{"formula": "gaseous Nb(NtBu)(NEt2)", "case": "name: (tert-butylimido)(diethylamido)niobium", "xc": "ωB97M-V//ωB97X-D3(BJ)", "remark": "a ground state's spin is unsure", "change in the cation's energy on relaxing from the neutral's geometry (the cation is rearranged) [eV]": -0.85}
{"formula": "a-TiO2 slab with 4.1 surface OH per nm²", "case": "reaction [C5H13O2Si]* + Ru(tmm)(CO)3 → [C5H13O2Si]Ru(tmm)(CO)2* + CO (Ru(tmm)(CO)3 = tricarbonyl(trimethylenemethane)ruthenium) at a full inhibitor layer of trimethoxy(propyl)silane (bound by Si(nPr)(OMe)3 + H* → SiC5H13O2* + CH4O; 2.0 per nm²), lateral cell area 1.46 nm², under 10 Pa of gas", "xc": "transition-state theory on ωB97M-V//r2SCAN+rVV10", "remark": "not checked against measurements; an unconfirmed saddle; one patch of a glass that a learned potential made; with estimated vibrations", "Arrhenius activation energy of the reaction from the adsorbed state (250 °C) [eV]": 1.55, "log10 of the rate constant of the reaction from the adsorbed state in s⁻¹ (250 °C)": -2.2, "log10 of the reverse rate constant in s⁻¹ (250 °C)": 8.0, "log10 of the reaction probability per collision (250 °C)": -13.9}
{"formula": "ligand-exchange pathway from AlH(CH3)2 + SiH2I2 to AlH(CH3)I + SiH2ICH3 in the gas phase", "xc": "PW6B95-D3(BJ)//ωB97X-D3(BJ)", "remark": "not checked against measurements", "activation enthalpy at 298 K (from separated reactants, singlet path) [kJ/mol]": 58.8}
{"formula": "free pair of neutral technetium and palladium atoms", "case": "lowest state found, referenced to the free atoms", "xc": "scalar-relativistic MP2", "remark": "not checked against measurements; far from CCSD(T), as second order isn't enough", "interaction energy (1.6 Å apart) [eV]": 8.612}
{"formula": "bare Ru(0001) surface", "case": "bis(ethylcyclopentadienyl)ruthenium adsorbed on a full inhibitor layer of trimethylamine (bound by NMe3 → C3H8N* + ½ H2; 3.2 per nm²), less one molecule per cell,, A = 1.57 nm² per cell", "xc": "transition-state theory on rev-vdW-DF2//r2SCAN+rVV10", "remark": "not checked against measurements; with estimated vibrations", "Arrhenius activation energy of molecular desorption (250 °C) [eV]": 0.71, "log10 of the rate constant of molecular desorption in s⁻¹ (150 °C)": 9.8, "log10 of the rate constant of molecular desorption in s⁻¹ (250 °C)": 11.4, "log10 of the rate constant of molecular desorption in s⁻¹ (350 °C)": 12.5}
{"formula": "substitutional Nb on the W site with an adjacent H adatom in freestanding single-layer 2H-WSe2", "xc": "HSE06", "remark": "the same atoms are lower as another defect; a charge is only barely stable; such values missed their lab check", "transition level above valence band (0/-1) [eV]": 2.03, "transition level below conduction band (0/-1) [eV]": 0.05, "transition level relative to the vacuum level (0/-1) [eV]": -3.45}
{"formula": "SiO2 on relaxed Si0.25Ge0.75(001)", "case": "Si atom (bonded to 1 Si at 2.37 Å and 3 Ge at 2.40 to 2.41 Å; 8.0 Å into the Si0.25Ge0.75 from the interface) in a stack", "xc": "r2SCAN ΔSCF on HSE06 geometries", "remark": "atoms' shifts narrowly missed their lab check; one small model of the interface; the alloy is an ordered stand-in; the frozen core made Si's shifts 12% too large in test molecules", "core-level Si 2p binding-energy shift (relative to the mean line inside the Si0.25Ge0.75) [eV]": 0.00}
{"formula": "amorphous Al2O3 with 7.2 OH per nm²", "case": "tetrakis(dimethylamido)hafnium adsorbed on a full inhibitor layer of acetic acid (bound by AcOH + OH* → C2H3O2* + H2O; 5.4 per nm²), less one molecule per cell,, 1.11 nm² cell", "xc": "transition-state theory on HSE06-D3(BJ)//r2SCAN+rVV10", "remark": "not checked against measurements; one patch of a glass that a learned potential made; the reference layer relaxed to a lower form; the slab has a lower form; with estimated vibrations", "log10 of the rate constant of molecular desorption in s⁻¹ (150 °C)": 12.0}
{"formula": "rhombohedral ZnInGaO4", "sg": "#160", "case": "point defect Ag(Zn)", "xc": "HSE06", "zero phonon line (electron capture at charge +1) [eV]": 2.04, "relaxation energy (electron capture at charge +1) [eV]": 0.98, "mean phonon energy (electron capture at charge +1) [meV]": 68, "lower bound on the Huang Rhys factor (electron capture at charge +1)": 14.5, "classical barrier to nonradiative capture (electron capture at charge +1) [eV]": 0.28, "emission peak if radiative (electron capture at charge +1) [eV]": 1.05}
{"formula": "antipolar Pbca Hf0.5Zr0.5O2 (100) slab in vacuum (3 cation layers)", "case": "Miller indices referred to a 10.0 × 5.2 × 5.1 Å cell, alternating Hf and Zr planes, clean surface", "xc": "r2SCAN+rVV10", "remark": "not checked against measurements; it may have no barrier to the lower form; only metastable", "surface energy (mean of both faces) [J/m²]": 2.51, "energy relative to the bulk monoclinic (P21/c) phase [meV per cation]": 1407.5, "energy above the lowest structure found for this film [meV per cation]": 401, "magnitude of the difference between its faces' vacuum levels [eV]": 0.22}
{"formula": "pristine W(110)", "case": "Hf atom (in C6H18HfN3; bonded to 3 N, and to 2 W of the surface) of the adsorbed product of the step Hf(NMe2)4 → Hf(NMe2)3* + NMe2*, surface coverage 0.88 nm⁻²", "xc": "r2SCAN on r2SCAN+rVV10 geometries", "remark": "the product may have lower forms", "Bader charge of Hf (ground state) [e]": 1.89, "Bader charge of Hf (with the core hole, counting its charge) [e]": 1.48, "adsorbate's gain of Bader electrons with the core hole (which overstates the charge transfer)": 1.24}
{"formula": "gaseous FCO", "case": "name: fluoroformyl radical", "xc": "ωB97M-V without VV10//ωB97X-D3(BJ)", "dipole moment [D]": 0.75}
{"formula": "AsF2⁺ + Cl + 2e⁻ channel in electron ionization of gaseous AsF2Cl", "xc": "PBE0-D3(BJ)//ωB97X-D3(BJ)", "remark": "not checked against measurements", "thermochemical threshold energy at 0 K [eV]": 12.63}
{"formula": "amorphous oxide of In and Ga in the atomic ratio 1:1", "case": "Ga atom (bonded to 4 O; 3.52 Å from the defect) at an O vacancy holding one H (charge -1; as H on metal; the missing O was bonded to 3 In; nearest metals In at 1.6 Å, In at 2.1 Å, Ga at 3.1 Å, In at 3.5 Å and In at 3.6 Å)", "xc": "HSE06 on r2SCAN geometries", "remark": "such values missed their lab check; a learned potential made the glass; it may ionize in a larger cell; metals trap two of the electrons, and in HSE06 such forms are almost never as stable as charge +1", "quadrupole coupling C_Q of ⁷¹Ga [MHz]": 14.2}
{"formula": "ZrCl4 + SiCl2 → Zr(SiCl3)Cl3 (insertion, gas phase)", "xc": "ωB97M-V//ωB97X-D3(BJ)", "remark": "this method missed its lab check on transition metals' reaction enthalpies; the bond is only partly broken in the product", "reaction enthalpy at 298 K [kJ/mol]": -36.2, "Gibbs energy of reaction at 100 °C and 1 bar [kJ/mol]": 23.2, "Gibbs energy of reaction at 200 °C and 1 bar [kJ/mol]": 40.0, "Gibbs energy of reaction at 300 °C and 1 bar [kJ/mol]": 56.8, "Gibbs energy of reaction at 400 °C and 1 bar [kJ/mol]": 73.6}
{"formula": "monoclinic Ga2O3", "case": "H(i)-Fe(Ga), charge +1, spin 5/2, on the Ga site with 6 O at a mean 2.00 Å, about Cs symmetry, nucleus: O with 3 Ga at 1.86 to 2.08 Å and 1 Fe at 2.13 Å, 2.13 Å from the atom with the most spin, mean of 2 alike", "xc": "r2SCAN on HSE06 geometries", "remark": "in a test radical the isotropic part was over 25% off the all-electron value", "isotropic ¹⁷O hyperfine coupling a [MHz]": -10.8, "axial ¹⁷O hyperfine coupling b (A∥ = a + 2b) [MHz]": -2.67}
{"formula": "alpha-quartz SiO2", "sg": "#154", "case": "F(i)-F(i), charge -1, spin 1/2, about C1 symmetry, nucleus: O with 2 Si at 1.63 to 1.75 Å, 2.25 Å from the atom with the most spin", "xc": "r2SCAN on HSE06 geometries", "remark": "this charge is never the stable one; HSE06, which gave the structure, may spread the hole too far; in a test radical the isotropic part was over 25% off the all-electron value", "isotropic ¹⁷O hyperfine coupling a [MHz]": -53.8, "axial ¹⁷O hyperfine coupling b (A∥ = a + 2b) [MHz]": -58.8}
{"formula": "interstitial H in amorphous In-Zn oxide (In:Zn = 1:5)", "case": "charge -1, as a hydroxyl whose O is bonded to Zn at 1.96 Å, Zn at 2.00 Å, Zn at 2.21 Å, with the next O 1.85 Å from H", "xc": "r²SCAN", "remark": "a learned potential made the glass; this method's wavenumbers just missed their lab check", "harmonic O-H stretch wavenumber [cm-1]": 3479, "O-H bond length [Å]": 0.976, "Bader charge of H [e]": 0.58}
{"formula": "reaction Ir(cyclo[CCH2CH2CHCHCH2CH2CH])* → Ir* + cyclo[CCH2CH2CHCHCH2CH2CH]* on Ir(111) precovered with 3.9 O per nm²", "case": "in-plane cell area 1.03 nm²", "xc": "harmonic transition-state theory on rev-vdW-DF2", "remark": "this method missed its lab check on clean surfaces' barriers; the saddle has no imaginary mode on a rigid slab; the layer rearranges into a higher form than its reference, and a lower one may exist; the barrier may be too low, as DFT didn't follow the whole path; DFT didn't follow the whole path", "log10 of the forward rate constant in s⁻¹ (200 °C)": -8.0, "log10 of the forward rate constant in s⁻¹ (300 °C)": -4.3, "log10 of the forward rate constant in s⁻¹ (400 °C)": -1.6, "log10 of the backward rate constant in s⁻¹ (300 °C, per site at unit coverages)": 1.7}
{"formula": "amorphous oxide with a metal composition of In:Ga:Zn = 1:2:1", "case": "Ga atom (bonded to 4 O at 1.81 to 1.90 Å), melt-quench model no. 3, without defects", "xc": "r²SCAN", "remark": "such values missed their lab check; a learned potential made the glass", "quadrupole coupling C_Q of ⁷¹Ga [MHz]": -25.9, "field-gradient asymmetry η": 0.24}
{"formula": "amorphous oxide of In and Ga in the atomic ratio 1:5", "case": "Ga atom (neighbours O at 1.87, 1.88, 1.95 and 1.97 Å; nearest metal Ga at 2.87 Å; 1.78 Å from the defect) at an O vacancy (charge +1; the missing O was bonded to 3 Ga; nearest metals Ga at 1.8 Å, Ga at 1.8 Å, Ga at 2.0 Å, Ga at 3.3 Å and Ga at 3.5 Å)", "xc": "LAK on r2SCAN geometries", "remark": "a learned potential made the glass; this form is never the stable one in HSE06", "net s spin on the atom (in its PAW sphere) [electrons]": 0.007, "net p spin on the atom (in its PAW sphere) [electrons]": 0.012, "net d spin on the atom (in its PAW sphere) [electrons]": 0.007}
{"formula": "solution-phase oxidation by HO2⁻ of the Ge–Si linkage in Ge(SiH3)(OH)2–SiH3 (a cluster mimicking SiGe, with water as solvent)", "case": "1 further explicit water, etchant at 1 mol/L, multistep oxidation", "xc": "ωB97M-V/SMD//B3LYP-D4", "remark": "this method missed its lab check; with so few waters the separated reactants lie too high, so the etchant seems too reactive", "electronic energy of the reactant complex relative to the separated reactants [kJ/mol]": -48.7, "electronic energy of the first transition state relative to the separated reactants (Si-O forms) [kJ/mol]": -44.4, "electronic energy of the first intermediate relative to the separated reactants (with the bond whole) [kJ/mol]": -72.8, "electronic energy of the second intermediate relative to the separated reactants (with the bond broken and nothing in its place) [kJ/mol]": -89.6, "electronic energy of the third transition state relative to the separated reactants (Ge-O forms and O-O breaks) [kJ/mol]": -38.6, "electronic energy of the product complex relative to the separated reactants [kJ/mol]": -525.1}
{"formula": "Mn→Ni substitution (Mn in place of Ni) at the Σ3 (112)[1-10] symmetric tilt GB in CsCl-structure NiAl", "case": "segregation site: most open Ni, boundary area per solute atom = 0.80 nm²", "xc": "r²SCAN", "remark": "not checked against measurements", "segregation energy from a substitutional site in bulk NiAl (negative if bound) [eV]": -0.33}
{"formula": "WSi2", "sg": "I4/mmm", "case": "antisite disorder, long-range order parameter 0.90, where 1 is ordered and 0 random", "xc": "PBEsol", "density [g/cm³]": 9.80, "volume change from the perfect crystal with as many sites (uncertain by 0.5 points or more) [%]": 1.5}